Mg3Cd3Se5Te [P3m1], -2.4% uniaxial strain along [0001], other dimensions held by hybrid DFT (HSE06) => calculated band gap 1.48 eV
LaLu3Se4F4 [Imm2, No. 44] by r²SCAN+D3(BJ)-ATM => volume 18.2 Å³/atom
ZrAgAl [P-6m2], -1.5% uniaxial strain along [0001] by hybrid DFT (HSE06) => lowest optical phonon at the zone centre (negative if imaginary) 111.2 cm⁻¹
Nb-W compound Nb3W [Pm-3n, No. 223], applied [001]–[110] shear of +2.25% by hybrid DFT (HSE06) => density of states within about 0.2 eV of the Fermi level 0.987 states/eV per atom, energy relative to the unstrained cell -1.783 meV/atom, shear stress -1.018 GPa
monoclinic Cu2SiS3 [Cc, No. 9], under biaxial strain of -1.5% in the (001) plane by DFT (r2SCAN) (remark: without LO-TO splitting) => highest zone-center phonon frequency 566 cm-1
HgIn4Sb4Se [R3m, No. 160] by HISS => mean electron effective mass 0.04 m_e
Hf3N4 (hafnium nitride) [C2/m, No. 12] by DFT (PBEsol) => lowest optical phonon at the zone centre (negative if imaginary) 92.68 cm⁻¹, mean lattice thermal conductivity at 300 K 14.36 W/(m K), mean lattice thermal conductivity at 300 K with a single isotope of each element 14.46 W/(m K)
Zn2SiO4 [I-42d] by B1WC => calculated band gap 4.37 eV; vs lab value: Zn2SiO4 (willemite, R-3): band gap 5.4 eV